{"formula": "amorphous InGaZnO4 of low density (4.75 g/cm³)", "case": "O atom (neighbours Ga at 1.83 Å (which has 3 O), In at 2.03 Å (5 O), Zn at 2.10 Å (4 O); 3.14 Å from the defect) at an O vacancy (charge 0; the missing O was bonded to 1 In, 1 Ga and 1 Zn; nearest metals In at 1.6 Å, Ga at 1.7 Å, Zn at 1.8 Å, In at 3.7 Å and Zn at 4.0 Å)", "xc": "r2SCAN", "remark": "not checked against measurements; a learned potential made the glass; with the core hole its sign may differ", "O 1s binding energy shift in the initial-state approximation, relative to the O mean in the pristine film [eV]": -0.29, "initial-state chemical shift of the O 1s XPS binding energy from the same atom's defect-free value [eV]": 0.24}